First-principles data

formula, case, theory, minimum optical phonon frequency ω_min at the Γ point (imaginary modes negative) [cm-1]
MAX-phase Zr2InN, "ε_[0001] = +1.5%, uniaxial", PET-OMat-S (machine-learned potential), 61.04